First-principles data

CuInRb2Cl6 (Fm-3m, #225) was studied in DFT-r2SCAN, where its formation energy per atom equals -1.60 eV/atom.
Fe4MnCoPt4Ni2 (P4mm) (1 + 1 superlattice) was studied in DFT-PBEsol, where its formation energy per atom equals -0.09 eV/atom.
HgZnAs2P2 (C2, #5) (periodic 1/1 multilayer) was studied in PET-OMAD-S (machine-learned potential), where its formation energy per atom equals -0.01 eV/atom.
Within PET-MAD-S 1.6 (machine-learned potential), YCu3AsP (P3m1) (1 + 1 superlattice) is found to have a formation energy per atom of -0.61 eV/atom.
Within PET-OMat-S (machine-learned potential), GaAlIr2Fe2Ti2 (P-4m2, #115) (periodic 1/1 multilayer) is found to have a formation energy per atom of -0.71 eV/atom.
Cu2HgSbSe4 (I-42m, #121) was studied in DFT-r2SCAN, where its formation energy per atom equals -0.19 eV/atom.
AuCO3 (R-3c, #167) was studied in MS-B86bl (remark: doubtful: it includes the strain energy of another functional's geometry), where its formation energy per atom equals -0.39 eV/atom.
Within DFT-HSE06, MgHf2 (R-3m) (remark: doubtful: it includes the strain energy of another functional's geometry) is found to have a formation energy per atom of 0.03 eV/atom.